Simulation summary

| formula | space group | method | theoretical smallest direct gap [eV] |
|---|---|---|---|
| aluminum orthophosphate | No. 4 | HSE06 | 7.228 |